Relaxed structures from a DFT study of interstitial O near the interface of amorphous SiO2 on amorphous InGaZnO4 (model 2)

They can include metastable forms and reference structures, such as a clean host or a free molecule. Learned potentials proposed many of the starting structures, and made any amorphous part.

A periodic cell (Ga20In20O151Si35Zn20, charge -1, net moment 1 μB), relaxed in r2SCAN:
246
Lattice="11 0 0 0 11 0 0 0 26.7144" pbc="T T T"
In 10.822 9.465 0.027
O 3.76 9.331 0.062
O 6.572 1.049 0.192
Zn 8.84 1.546 0.211
O 1.453 6.94 0.183
O 6.822 6.761 0.41
Zn 10.732 3.697 0.688
Zn 5.446 10.637 0.662
O 6.746 9.265 0.893
O 9.546 10.899 0.965
Ga 2.473 10.7 1.232
Zn 2.899 7.816 1.266
O 9.921 8.216 1.399
O 6.942 4.435 1.451
O 4.086 6.421 1.73
Zn 10.989 6.642 1.688
Zn 2.43 2.686 1.757
O 9.48 2.656 1.845
O 1.541 9.229 1.786
O 4.131 0.115 1.931
O 1.157 4.183 1.951
O 1.565 1.028 2.205
In 6.051 6.223 2.284
In 8.406 9.393 2.256
Zn 10.489 1.007 2.415
O 9.711 5.473 2.608
O 3.601 3.472 3.005
In 7.942 3.54 2.994
O 1.392 6.888 3.062
In 2.894 5.421 3.178
O 7.559 7.712 3.34
Ga 4.557 10.293 3.544
Ga 1.561 8.64 3.646
O 8.945 10.954 3.608
O 6.646 2.098 3.687
In 0.031 3.915 3.711
O 3.458 8.829 3.773
O 6.373 10.199 3.794
O 6.962 5.271 3.963
Ga 8.699 6.276 3.963
Zn 4.818 2.476 4.074
O 0.142 1.85 4.219
Zn 1.905 1.002 4.314
O 4.404 6.255 4.491
Ga 7.331 0.646 4.574
O 3.863 0.689 4.565
O 0.86 10.108 4.615
O 9.24 4.072 4.692
Zn 10.184 0.238 5.093
Zn 6.88 8.602 5.063
O 1.512 4.752 5.16
O 9.652 7.08 5.271
Ga 5.737 5.244 5.423
Ga 3.688 7.736 5.443
O 1.751 7.862 5.606
O 4.589 3.684 5.705
O 8.714 1.299 5.784
O 5.001 9.046 5.961
Ga 2.757 3.705 6.145
O 8.162 9.609 6.159
O 6.238 0.96 6.315
O 2.309 1.891 6.262
In 0.261 6.348 6.27
O 6.612 6.809 6.256
In 4.341 0.064 6.538
O 7.046 4.275 6.522
Ga 1.08 9.503 6.476
In 9.074 3.285 6.594
O 10.982 0.031 6.888
O 3.923 6.756 7.076
Zn 6.118 2.737 7.272
O 2.653 9.987 7.298
Zn 7.885 0.356 7.382
Ga 0.918 1.507 7.45
Ga 7.744 5.84 7.388
O 9.549 5.278 7.494
Zn 5.52 7.823 7.523
Ga 9.041 8.789 7.507
O 10.878 2.989 7.642
O 10.892 8.401 7.558
O 2.798 4.124 7.937
O 8.01 2.244 8.201
O 1.092 6.12 8.276
Ga 2.985 5.96 8.392
O 8.19 7.452 8.451
O 4.429 0.638 8.597
Zn 0.055 4.513 8.836
O 8.423 10.098 8.804
Zn 3.358 2.505 8.867
O 5.414 3.057 9.047
O 1.701 1.379 9.118
O 7.177 5.272 9.144
O 5.397 8.787 9.098
In 3.507 9.748 9.191
Ga 0.67 7.84 9.28
O 2.592 7.784 9.601
O 4.174 5.75 9.832
Ga 8.753 6.136 9.831
Ga 8.605 2.681 9.872
Ga 5.658 4.641 9.959
Zn 9.858 10.54 10.037
O 0.535 9.586 10.092
O 9.949 1.473 10.238
In 7.104 8.907 10.239
O 9.444 4.346 10.303
O 10.363 7.04 10.291
In 5.275 1.312 10.451
Ga 0.691 1.964 10.514
O 1.019 3.8 10.815
O 3.676 2.615 10.854
O 7.342 2.122 11.139
Ga 3.705 7.086 11.128
O 3.518 10.617 11.09
O 7.907 7.093 11.207
O 6.124 10.578 11.316
O 8.757 9.705 11.539
Ga 2.721 3.901 11.635
O 5.864 4.7 11.81
In 1.6 10.115 11.785
O 5.311 7.814 11.884
Zn 10.542 4.627 11.979
O 0.928 1.097 12.108
O 2.96 5.672 12.21
In 9.668 7.911 12.27
O 2.732 8.267 12.309
In 7.67 0.363 12.423
Zn 6.907 3.348 12.702
In 4.457 9.615 12.724
In 6.701 6.382 12.77
O 10.769 6.259 12.904
Zn 1.47 7.003 13.114
O 0.306 9.039 13.31
O 2.6 3.39 13.412
O 6.193 1.774 13.505
O 10.347 3.4 13.643
O 8.081 4.679 13.562
O 2.433 10.488 13.837
O 8.979 0.655 13.888
In 0.984 2.056 13.904
O 8.159 7.538 13.856
In 3.513 5.04 14.207
O 5.578 10.415 14.229
O 5.304 6.181 14.433
Si 1.141 9.813 14.502
Si 9.175 4.033 14.598
Si 5.616 0.934 14.772
O 0.174 0.018 15.041
O 2.171 6.438 14.981
Si 9.537 10.916 15.173
O 4.176 1.518 15.259
Si 8.156 8.058 15.382
O 8.998 9.422 15.382
O 8.304 2.96 15.454
O 4.011 8.171 15.641
Si 5.304 7.201 15.728
O 1.652 2.434 15.751
O 9.852 4.954 15.772
O 6.589 8.137 15.819
O 1.433 8.842 15.758
Si 2.498 7.662 15.991
O 6.608 1.068 16.064
O 3.865 3.98 16.142
Si 3.179 2.398 16.151
O 9.2 0.716 16.526
Si 7.992 1.779 16.502
O 8.811 7.156 16.533
O 5.123 6.19 16.986
Si 9.385 5.769 17.092
Si 4.674 4.7 17.408
O 2.471 7.245 17.536
O 3.197 1.969 17.699
O 5.948 3.81 17.739
O 8.256 4.984 17.944
O 7.984 2.332 18.016
O 10.554 6.128 18.15
O 0.749 0.81 18.329
Si 7.386 3.743 18.487
O 3.711 4.735 18.679
Si 2.036 1.739 18.794
Si 2.566 7.796 19.049
O 2.932 9.365 19.104
O 9.763 9.839 19.159
O 1.442 3.139 19.336
Si 10.837 0.048 19.45
Si 10.848 6.523 19.699
O 1.165 7.446 19.749
O 2.869 0.924 19.932
O 3.695 7.026 19.894
O 7.256 3.741 20.08
Si 3.819 5.443 20.139
O 10.045 1.177 20.321
Si 2.521 10.391 20.303
O 9.707 7.471 20.374
O 0.928 10.322 20.413
O 0.09 5.124 20.505
Si 9.28 9.03 20.532
Si 1.258 4.004 20.694
O 5.246 5.249 20.796
O 7.697 9.097 20.906
O 2.635 4.804 21.022
Si 6.503 4.417 21.343
Si 9.45 0.632 21.738
O 3.16 9.938 21.692
O 7.823 0.614 21.753
O 9.848 10.013 21.755
O 1.01 2.938 21.874
O 7.511 5.476 21.993
Si 7.267 10.111 22.137
O 5.682 9.996 22.222
O 5.911 3.254 22.292
O 4.246 1.131 22.587
Si 4.251 10.518 22.719
O 10.063 1.531 22.925
O 8.789 7.524 23.242
Si 0.437 2.34 23.253
Si 5.003 2.371 23.282
Si 8.245 5.991 23.343
O 9.633 5.152 23.434
O 7.892 9.862 23.612
O 3.842 3.281 23.99
O 1.379 1.326 24.11
O 3.895 9.955 24.189
O 0.347 3.555 24.294
Si 8.919 8.783 24.276
O 5.949 1.731 24.421
O 0.929 6.047 24.505
Si 10.703 4.991 24.606
O 7.298 5.703 24.582
O 10.37 9.3 24.728
O 3.149 7.476 24.943
O 5.647 8.376 25.306
Si 4.075 8.77 25.283
Si 3.63 3.53 25.576
Si 2.126 6.359 25.554
Si 1.296 1.419 25.742
O 8.256 8.333 25.684
O 2.967 4.97 25.828
Si 6.341 2.271 25.909
O 7.827 2.938 25.879
O 10.023 5.008 26.104
O 2.602 2.386 26.263
O 5.079 3.292 26.282
O 1.535 10.911 26.321
O 10.954 2.017 26.377
In 7.838 5.015 26.418
Si 6.835 8.178 26.395

A periodic cell (Ga20In20O151Si35Zn20), relaxed in r2SCAN:
246
Lattice="11 0 0 0 11 0 0 0 26.7144" pbc="T T T"
O 7.053 4.269 0.112
In 8.564 6.104 0.086
In 0.047 9.066 0.057
O 3.485 9.093 0.147
Zn 9.009 1.133 0.256
O 7.012 1.637 0.252
Zn 10.646 3.548 0.626
O 6.772 7.108 0.736
O 6.869 9.71 0.925
O 9.768 10.524 1.028
Ga 2.577 10.546 1.126
O 9.747 7.74 1.209
Zn 2.706 7.58 1.257
Zn 6.088 0.459 1.486
O 6.495 4.238 1.483
Zn 2.336 2.577 1.699
O 3.959 6.206 1.671
O 9.5 2.394 1.797
O 1.446 9.191 1.828
O 4.264 0.025 1.853
O 0.986 4.076 2.014
O 9.069 5.307 2.086
O 1.643 0.866 2.164
Zn 10.729 6.477 2.329
In 8.487 9.173 2.275
In 5.838 6.302 2.43
Zn 10.576 0.707 2.45
In 7.932 3.345 2.78
O 1.492 6.818 2.919
O 3.499 3.294 3.001
In 2.86 5.243 3.197
O 6.562 1.783 3.281
O 7.501 7.565 3.429
Ga 4.535 10.172 3.49
Ga 1.597 8.562 3.645
O 8.918 10.756 3.567
O 3.489 8.694 3.723
In 0.126 3.581 3.836
O 6.341 10.092 3.78
O 6.83 5.018 3.855
Ga 8.528 5.969 3.858
Zn 4.79 2.329 4.022
O 0.155 1.597 4.233
Zn 1.924 0.8 4.271
O 9.208 4.022 4.443
O 4.45 6.19 4.407
O 10.113 6.698 4.426
Ga 7.336 0.54 4.507
O 3.859 0.562 4.522
O 0.9 9.986 4.632
O 1.567 4.624 5.099
Zn 6.871 8.564 5.095
Zn 10.087 0.081 5.151
Ga 5.71 5.133 5.412
Ga 3.713 7.648 5.427
O 8.62 1.329 5.649
O 4.591 3.574 5.617
O 1.783 7.744 5.561
O 5.002 8.959 5.965
Ga 2.783 3.579 6.14
In 0.252 6.306 6.146
O 8.255 9.527 6.111
O 6.181 0.909 6.24
O 6.636 6.717 6.189
O 2.33 1.776 6.267
In 4.309 0.007 6.525
In 9.028 3.225 6.455
O 7.035 4.197 6.486
Ga 1.079 9.451 6.473
O 10.965 10.945 6.938
O 3.979 6.604 7.016
O 9.552 5.291 7.142
Zn 7.872 0.361 7.313
Zn 6.138 2.641 7.284
O 2.667 9.871 7.287
Ga 0.882 1.453 7.423
O 10.882 2.993 7.446
Ga 7.734 5.773 7.368
Zn 5.53 7.732 7.51
O 10.858 8.291 7.453
Ga 9.034 8.809 7.579
O 2.808 4.073 7.904
O 8.041 2.227 8.156
O 1.073 6.067 8.201
Ga 2.974 5.912 8.364
O 8.21 7.379 8.393
O 4.421 0.601 8.587
Zn 0.014 4.476 8.7
O 8.377 10.099 8.795
Zn 3.339 2.465 8.87
O 5.408 3.034 9.025
O 1.662 1.399 9.096
O 7.197 5.221 9.115
O 5.404 8.729 9.069
Ga 0.663 7.794 9.235
In 3.52 9.704 9.19
O 2.578 7.727 9.548
Ga 8.6 2.678 9.83
O 4.168 5.729 9.814
Ga 8.724 6.154 9.845
Ga 5.652 4.617 9.94
O 0.512 9.557 10.035
Zn 9.84 10.551 10.021
O 9.96 1.485 10.19
O 9.498 4.36 10.168
O 10.342 7.045 10.259
In 7.036 8.93 10.302
In 5.269 1.316 10.442
Ga 0.694 1.976 10.525
O 1.044 3.799 10.83
O 3.676 2.611 10.85
O 7.353 2.144 11.118
Ga 3.701 7.071 11.124
O 3.5 10.59 11.073
O 7.888 7.113 11.198
O 6.105 10.606 11.325
O 8.738 9.728 11.53
Ga 2.743 3.903 11.655
In 1.571 10.108 11.746
O 5.889 4.723 11.776
Zn 10.586 4.663 11.924
O 5.303 7.85 11.87
O 0.92 1.095 12.11
O 2.981 5.676 12.23
In 9.665 7.939 12.262
O 2.708 8.259 12.275
In 7.651 0.391 12.442
Zn 6.928 3.378 12.688
In 6.693 6.403 12.779
In 4.404 9.631 12.768
O 10.778 6.288 12.868
Zn 1.473 7.025 13.153
O 0.3 9.067 13.296
O 2.612 3.405 13.428
O 6.193 1.819 13.494
O 8.091 4.732 13.528
O 10.354 3.462 13.623
O 8.166 7.584 13.841
O 2.447 10.481 13.806
O 9.002 0.742 13.857
In 0.967 2.097 13.9
O 5.602 10.463 14.212
In 3.489 5.067 14.252
O 5.295 6.212 14.42
Si 1.138 9.848 14.485
Si 9.184 4.102 14.581
Si 5.625 0.981 14.771
O 0.178 0.066 15.012
O 2.178 6.486 15.053
Si 9.534 0 15.155
O 4.173 1.539 15.25
O 8.958 9.517 15.34
O 8.301 3.042 15.441
Si 8.169 8.122 15.364
O 4.027 8.227 15.604
O 1.655 2.474 15.744
Si 5.308 7.236 15.712
O 1.431 8.895 15.749
O 9.857 5.03 15.753
O 6.604 8.155 15.81
Si 2.521 7.746 16.029
O 6.615 1.149 16.061
Si 3.181 2.422 16.15
O 3.89 3.997 16.162
O 9.207 0.81 16.507
Si 7.994 1.873 16.508
O 8.883 7.259 16.51
O 5.112 6.229 16.966
Si 9.395 5.848 17.078
Si 4.657 4.755 17.438
O 2.544 7.465 17.604
O 3.191 1.98 17.691
O 5.913 3.888 17.881
O 8.216 5.089 17.886
O 7.981 2.443 18.02
O 10.546 6.164 18.171
O 0.758 0.824 18.389
Si 7.401 3.856 18.527
O 3.644 4.859 18.665
Si 2.03 1.8 18.796
Si 2.561 7.932 19.152
O 9.84 9.818 19.229
O 1.42 3.217 19.276
O 2.968 9.481 19.348
Si 10.848 0.084 19.528
Si 10.851 6.578 19.715
O 1.111 7.579 19.744
O 2.885 1.086 19.981
O 3.624 7.086 20.006
O 7.382 3.927 20.138
Si 3.812 5.5 20.153
O 9.941 1.188 20.316
O 9.683 7.467 20.428
O 0.156 5.192 20.521
Si 2.545 10.586 20.469
Si 9.282 9.035 20.588
O 0.948 10.501 20.578
Si 1.285 4.029 20.673
O 5.291 5.344 20.712
O 2.688 4.766 21.047
O 7.692 9.093 20.96
Si 6.503 4.523 21.37
Si 9.377 0.655 21.749
O 7.751 0.602 21.819
O 1.002 2.904 21.8
O 9.815 10.046 21.804
O 3.185 10.355 21.904
O 5.816 3.325 22.209
Si 7.244 10.079 22.204
O 7.362 5.516 22.281
O 5.662 9.897 22.346
O 10 1.591 22.905
Si 4.355 10.603 22.966
O 4.736 1.149 23.2
Si 0.434 2.307 23.181
O 8.82 7.535 23.328
O 9.68 5.111 23.371
Si 5.207 2.643 23.518
Si 8.315 5.993 23.502
O 7.889 9.872 23.688
O 1.318 1.23 24.032
O 3.872 3.384 24.125
O 0.452 3.521 24.233
O 0.986 6.059 24.269
Si 8.895 8.787 24.362
O 3.836 9.976 24.352
Si 10.808 4.963 24.496
O 6.367 2.722 24.666
O 3.277 7.392 24.821
O 10.352 9.23 24.83
O 7.682 5.792 24.939
Si 2.095 6.429 25.389
Si 4.001 8.745 25.38
O 5.598 8.511 25.477
Si 1.146 1.285 25.66
Si 3.388 3.535 25.661
O 8.165 8.369 25.781
O 2.761 4.997 25.896
O 10.269 4.976 26.049
O 10.722 1.847 26.194
O 2.292 2.413 26.232
Si 6.261 2.906 26.267
O 1.518 10.848 26.292
O 4.673 3.119 26.594
O 1.337 7.194 26.593
Si 6.753 8.48 26.575

A periodic cell (Ga20In20O151Si35Zn20, charge +1, net moment 1 μB), relaxed in r2SCAN:
246
Lattice="11 0 0 0 11 0 0 0 26.7144" pbc="T T T"
In 10.911 9.101 0.028
In 8.4 5.742 0.082
O 3.416 9.091 0.138
O 6.955 1.449 0.167
Zn 8.991 1.2 0.252
O 7.223 3.939 0.541
Zn 10.704 3.538 0.629
O 6.788 6.902 0.826
Zn 5.88 0.155 0.982
O 6.776 9.459 0.985
O 9.7 10.585 1.006
Ga 2.499 10.555 1.129
Zn 2.431 7.657 1.168
O 9.774 7.841 1.325
O 4.181 6.765 1.378
O 4.21 5.428 1.571
Zn 2.32 2.577 1.683
O 4.209 0.052 1.797
O 9.537 2.434 1.835
O 1.36 9.225 1.857
O 0.992 4.107 2.048
O 9.097 5.318 2.089
O 1.603 0.884 2.177
Zn 10.767 6.541 2.316
In 8.525 9.253 2.303
Zn 10.549 0.73 2.475
In 7.858 3.448 2.594
In 5.907 6.759 2.715
O 1.638 6.819 2.829
O 3.478 3.285 2.983
O 6.58 2.017 3.392
In 2.745 5.144 3.385
Ga 4.57 10.286 3.469
O 7.62 7.672 3.562
O 8.935 10.85 3.569
O 6.795 5.098 3.683
Ga 1.635 8.591 3.66
O 3.541 8.774 3.688
In 10.99 3.566 3.781
O 6.368 10.196 3.788
Ga 8.594 5.949 3.87
Zn 4.794 2.396 4.042
Zn 1.916 0.839 4.29
O 0.155 1.624 4.29
O 4.448 6.296 4.275
O 9.114 4.066 4.425
O 10.224 6.666 4.356
O 3.857 0.632 4.512
Ga 7.352 0.696 4.47
O 0.924 10.015 4.644
O 1.503 4.603 5.117
Zn 10.067 0.088 5.191
Zn 6.905 8.725 5.177
Ga 5.718 5.147 5.346
Ga 3.724 7.734 5.423
O 4.481 3.725 5.527
O 1.8 7.745 5.491
O 8.635 1.375 5.681
O 5.033 9.007 5.965
O 6.611 6.73 6.124
O 8.36 9.584 6.119
Ga 2.735 3.599 6.196
In 0.238 6.32 6.173
O 6.182 0.963 6.25
O 2.36 1.784 6.314
O 6.997 4.208 6.427
In 4.305 0.072 6.532
In 9.048 3.272 6.467
Ga 1.087 9.487 6.479
O 3.972 6.612 6.948
O 9.508 5.335 7.045
O 10.978 10.967 6.96
Zn 7.895 0.39 7.322
Zn 6.201 2.656 7.33
Ga 7.71 5.796 7.323
O 2.705 9.844 7.257
Ga 0.875 1.481 7.446
O 10.883 8.302 7.435
O 10.914 3.048 7.464
Zn 5.53 7.726 7.499
Ga 9.06 8.829 7.611
O 2.793 4.106 7.948
O 8.066 2.269 8.162
O 1.073 6.076 8.19
Ga 2.989 5.97 8.356
O 8.195 7.39 8.357
O 4.424 0.611 8.597
Zn 0.187 4.422 8.83
O 8.375 10.114 8.805
Zn 3.351 2.474 8.885
O 5.401 3.049 9.026
O 5.409 8.728 9.049
O 1.676 1.405 9.102
O 7.212 5.214 9.065
Ga 0.671 7.808 9.236
In 3.534 9.714 9.188
O 2.585 7.726 9.518
O 4.214 5.779 9.777
Ga 8.73 6.149 9.813
Ga 8.617 2.687 9.851
Ga 5.672 4.638 9.925
O 0.514 9.566 10.032
Zn 9.826 10.55 10.058
O 9.975 1.485 10.177
O 9.506 4.368 10.175
O 10.331 7.062 10.227
In 7.02 8.915 10.319
In 5.279 1.329 10.458
Ga 0.708 1.952 10.54
O 1.044 3.802 10.784
O 3.675 2.61 10.862
O 7.359 2.132 11.117
Ga 3.725 7.066 11.126
O 3.494 10.584 11.072
O 7.889 7.091 11.178
O 6.096 10.604 11.314
O 8.725 9.713 11.54
Ga 2.739 3.901 11.659
O 5.911 4.723 11.752
In 1.572 10.094 11.753
Zn 10.563 4.644 11.938
O 5.324 7.86 11.86
O 0.924 1.085 12.123
O 3.009 5.665 12.219
In 9.662 7.923 12.257
O 2.719 8.244 12.258
In 7.619 0.366 12.472
Zn 6.931 3.373 12.682
O 10.799 6.283 12.839
In 6.699 6.394 12.78
In 4.4 9.626 12.772
Zn 1.48 7.033 13.173
O 0.315 9.04 13.301
O 2.559 3.418 13.425
O 6.175 1.826 13.487
O 8.09 4.726 13.524
O 10.342 3.452 13.614
O 9.006 0.729 13.847
O 8.175 7.564 13.834
O 2.455 10.455 13.805
In 0.943 2.085 13.917
O 5.635 10.462 14.184
In 3.468 5.058 14.269
O 5.278 6.206 14.403
Si 1.144 9.833 14.492
Si 9.175 4.091 14.582
Si 5.619 0.977 14.764
O 0.178 0.055 14.999
O 2.178 6.491 15.078
Si 9.532 10.983 15.148
O 4.155 1.505 15.235
O 8.96 9.498 15.326
O 8.294 3.024 15.431
Si 8.173 8.101 15.361
O 4.031 8.224 15.612
Si 5.302 7.22 15.707
O 1.649 2.458 15.751
O 9.853 5.013 15.751
O 6.606 8.129 15.798
O 1.433 8.895 15.765
O 6.605 1.143 16.054
Si 2.527 7.752 16.06
Si 3.176 2.389 16.151
O 3.895 3.959 16.153
O 9.2 0.791 16.497
Si 7.99 1.857 16.503
O 8.886 7.241 16.509
O 5.095 6.202 16.95
Si 9.396 5.83 17.081
Si 4.649 4.729 17.432
O 2.558 7.507 17.641
O 3.183 1.927 17.686
O 5.909 3.877 17.892
O 8.218 5.072 17.891
O 7.98 2.427 18.012
O 10.554 6.144 18.166
O 0.753 0.755 18.401
Si 7.401 3.836 18.527
O 3.61 4.827 18.637
Si 2.02 1.747 18.789
Si 2.567 7.904 19.212
O 9.859 9.752 19.247
O 1.389 3.163 19.25
O 2.983 9.438 19.49
Si 10.846 0.031 19.55
Si 10.845 6.528 19.721
O 1.115 7.518 19.781
O 2.878 1.063 19.986
O 3.631 7.022 20.029
O 7.39 3.884 20.14
Si 3.78 5.429 20.142
O 9.91 1.116 20.333
O 9.671 7.404 20.44
O 0.119 5.127 20.513
Si 2.534 10.59 20.549
Si 1.25 3.966 20.65
Si 9.271 8.969 20.59
O 0.936 10.491 20.635
O 5.247 5.211 20.703
O 7.674 9.034 20.935
O 2.648 4.705 21.029
Si 6.486 4.447 21.365
Si 9.371 0.574 21.772
O 0.976 2.837 21.777
O 9.787 9.96 21.83
O 7.748 0.532 21.867
O 3.136 10.482 22.021
O 5.871 3.241 22.247
O 5.607 9.897 22.242
Si 7.202 10.009 22.174
O 7.293 5.492 22.269
O 10.013 1.498 22.929
Si 4.388 10.615 23.006
Si 0.434 2.245 23.166
O 4.859 1.109 23.384
O 9.561 4.969 23.41
O 8.796 7.401 23.392
Si 8.217 5.885 23.53
Si 5.294 2.635 23.605
O 7.753 9.712 23.683
O 1.346 1.208 24.042
O 3.934 3.374 24.171
O 0.439 3.467 24.213
O 0.91 5.99 24.224
Si 8.81 8.69 24.371
O 3.95 9.916 24.388
Si 10.746 4.882 24.474
O 6.438 2.826 24.756
O 3.169 7.381 24.801
O 10.238 9.245 24.813
O 7.513 5.654 24.942
Si 2.006 6.386 25.34
Si 3.968 8.672 25.396
O 5.524 8.261 25.581
Si 1.158 1.292 25.66
Si 3.435 3.542 25.695
O 8.131 8.221 25.806
O 2.733 4.99 25.892
O 10.232 4.912 26.038
O 10.746 1.868 26.212
O 2.341 2.393 26.251
O 1.468 10.838 26.295
Si 6.338 2.907 26.373
O 1.196 7.149 26.522
Si 6.737 8.242 26.609
O 4.729 3.19 26.66

A periodic cell (Ga20In20O151Si35Zn20, charge +2, net moment 2 μB), relaxed in r2SCAN:
246
Lattice="11 0 0 0 11 0 0 0 26.7144" pbc="T T T"
In 10.904 9.114 0.041
In 8.379 5.716 0.056
O 3.421 9.105 0.147
Zn 8.981 1.215 0.246
O 6.947 1.445 0.174
O 7.215 3.927 0.543
Zn 10.711 3.549 0.618
O 6.788 6.887 0.825
Zn 5.863 0.126 0.93
O 6.773 9.443 0.993
O 9.68 10.607 1.04
Ga 2.504 10.567 1.133
Zn 2.429 7.673 1.164
O 4.175 6.77 1.38
O 9.787 7.878 1.364
O 4.205 5.434 1.578
Zn 2.341 2.593 1.665
O 4.216 0.066 1.799
O 9.55 2.448 1.842
O 1.36 9.247 1.867
O 1.002 4.122 2.041
O 9.095 5.325 2.081
O 1.621 0.903 2.199
Zn 10.769 6.539 2.3
In 8.514 9.26 2.32
Zn 10.578 0.758 2.453
In 7.861 3.451 2.588
In 5.911 6.753 2.707
O 1.634 6.837 2.829
O 3.457 3.283 3.017
O 6.598 2.034 3.433
In 2.735 5.158 3.37
Ga 4.578 10.29 3.46
O 7.618 7.673 3.569
O 8.946 10.875 3.598
O 6.801 5.099 3.683
Ga 1.619 8.605 3.658
O 3.527 8.796 3.705
In 10.991 3.575 3.762
O 6.379 10.189 3.791
Ga 8.599 5.952 3.861
Zn 4.801 2.405 4.039
Zn 1.932 0.877 4.298
O 0.15 1.634 4.297
O 4.449 6.299 4.273
O 9.118 4.056 4.426
O 10.227 6.657 4.357
O 3.878 0.631 4.523
Ga 7.338 0.69 4.487
O 0.879 10.026 4.652
O 1.506 4.617 5.115
Zn 10.096 0.073 5.174
Zn 6.91 8.708 5.188
Ga 5.726 5.148 5.338
Ga 3.722 7.738 5.415
O 1.793 7.768 5.494
O 4.509 3.713 5.557
O 8.672 1.328 5.712
O 5.04 9.006 5.97
O 6.606 6.725 6.134
O 8.367 9.571 6.124
O 6.223 0.957 6.245
Ga 2.743 3.614 6.183
In 0.241 6.318 6.17
O 2.349 1.8 6.286
O 7.019 4.204 6.416
In 4.331 0.052 6.529
In 9.057 3.284 6.462
Ga 1.09 9.478 6.485
O 3.958 6.619 6.942
O 10.975 10.981 6.943
O 9.513 5.339 7.051
Zn 6.188 2.671 7.306
Ga 7.715 5.796 7.326
O 2.702 9.866 7.258
Zn 7.909 0.37 7.351
Ga 0.881 1.495 7.43
O 10.886 8.309 7.447
O 10.9 3.045 7.474
Zn 5.518 7.715 7.506
Ga 9.06 8.817 7.622
O 2.794 4.104 7.942
O 8.036 2.266 8.151
O 1.071 6.074 8.189
Ga 2.984 5.972 8.354
O 8.195 7.382 8.368
O 4.439 0.618 8.584
Zn 0.184 4.427 8.835
O 8.375 10.104 8.814
Zn 3.367 2.474 8.869
O 5.395 3.054 9.008
O 5.407 8.738 9.042
O 1.694 1.414 9.082
O 7.214 5.198 9.061
Ga 0.673 7.808 9.244
In 3.53 9.715 9.188
O 2.585 7.728 9.513
Ga 8.612 2.675 9.849
O 4.215 5.78 9.77
Ga 8.729 6.135 9.822
Ga 5.673 4.644 9.928
O 0.509 9.566 10.035
O 9.982 1.479 10.132
Zn 9.813 10.543 10.086
O 9.501 4.354 10.177
O 10.331 7.055 10.231
In 7.005 8.893 10.337
In 5.285 1.314 10.466
Ga 0.709 1.947 10.521
O 3.696 2.63 10.834
O 1.046 3.797 10.768
O 7.349 2.112 11.105
Ga 3.731 7.062 11.128
O 3.496 10.595 11.065
O 7.89 7.077 11.184
O 6.087 10.589 11.316
Ga 2.737 3.909 11.647
O 8.71 9.704 11.55
O 5.914 4.715 11.748
In 1.573 10.094 11.751
Zn 10.555 4.612 11.943
O 5.333 7.857 11.854
O 0.921 1.085 12.103
O 3.011 5.666 12.217
O 2.728 8.248 12.249
In 9.658 7.924 12.266
In 7.585 0.34 12.511
Zn 6.942 3.365 12.677
O 10.829 6.279 12.789
In 6.704 6.38 12.79
In 4.398 9.622 12.779
Zn 1.497 7.038 13.188
O 0.325 9.02 13.298
O 2.573 3.4 13.402
O 6.157 1.836 13.482
O 8.11 4.716 13.5
O 10.357 3.454 13.615
O 9.015 0.739 13.829
O 8.193 7.54 13.837
O 2.453 10.454 13.794
In 0.95 2.071 13.908
O 5.66 10.471 14.165
In 3.468 5.037 14.276
O 5.278 6.192 14.395
Si 1.145 9.827 14.49
Si 9.181 4.089 14.581
Si 5.616 0.984 14.768
O 0.177 0.051 14.982
O 2.181 6.488 15.068
Si 9.53 10.988 15.135
O 4.147 1.486 15.239
O 8.948 9.505 15.293
O 8.297 3.022 15.419
Si 8.18 8.098 15.36
O 4.035 8.216 15.594
O 1.652 2.467 15.734
O 9.848 5.027 15.74
Si 5.304 7.208 15.7
O 6.61 8.116 15.781
O 1.44 8.891 15.759
O 6.608 1.15 16.048
Si 2.534 7.748 16.059
Si 3.172 2.379 16.157
O 3.897 3.946 16.151
O 9.201 0.792 16.485
Si 7.994 1.861 16.501
O 8.904 7.259 16.512
O 5.093 6.192 16.941
Si 9.393 5.836 17.081
Si 4.648 4.721 17.435
O 2.569 7.506 17.637
O 3.167 1.916 17.687
O 5.905 3.866 17.893
O 8.2 5.079 17.868
O 7.99 2.434 18.006
O 10.546 6.13 18.173
O 0.741 0.751 18.409
Si 7.401 3.84 18.523
O 3.604 4.824 18.633
Si 2.008 1.741 18.8
Si 2.565 7.903 19.211
O 1.383 3.16 19.255
O 9.846 9.749 19.257
O 2.981 9.436 19.491
Si 10.836 0.025 19.56
Si 10.842 6.526 19.726
O 1.107 7.521 19.767
O 2.869 1.058 19.994
O 3.623 7.017 20.03
O 7.399 3.891 20.134
Si 3.778 5.426 20.14
O 9.905 1.111 20.347
O 9.669 7.399 20.448
O 0.124 5.13 20.522
Si 9.265 8.964 20.601
O 0.93 10.481 20.639
Si 2.527 10.583 20.553
Si 1.251 3.965 20.654
O 5.25 5.212 20.688
O 7.668 9.026 20.95
O 2.654 4.695 21.032
Si 6.491 4.459 21.356
Si 9.367 0.568 21.785
O 0.973 2.838 21.784
O 9.781 9.953 21.845
O 7.745 0.526 21.887
O 3.126 10.473 22.028
Si 7.195 10.003 22.185
O 5.879 3.26 22.252
O 7.3 5.513 22.25
O 5.6 9.896 22.252
O 10.011 1.494 22.942
Si 4.38 10.621 23.006
Si 0.431 2.244 23.169
O 4.846 1.12 23.37
O 9.556 4.959 23.409
O 8.823 7.397 23.409
Si 8.219 5.887 23.518
Si 5.289 2.643 23.597
O 7.738 9.697 23.698
O 1.346 1.209 24.05
O 3.931 3.384 24.172
O 0.439 3.465 24.223
O 0.903 5.996 24.23
Si 8.81 8.691 24.379
O 3.953 9.935 24.403
Si 10.743 4.882 24.468
O 6.427 2.817 24.76
O 3.158 7.395 24.814
O 10.224 9.276 24.836
O 7.496 5.649 24.922
Si 1.997 6.395 25.346
Si 3.966 8.683 25.399
O 5.52 8.262 25.589
Si 1.152 1.298 25.663
Si 3.43 3.552 25.691
O 8.138 8.204 25.817
O 2.727 5 25.899
O 10.226 4.917 26.036
O 10.739 1.868 26.223
O 2.333 2.403 26.259
O 1.456 10.849 26.315
Si 6.324 2.9 26.372
O 1.184 7.155 26.533
Si 6.739 8.229 26.609
O 4.717 3.192 26.667
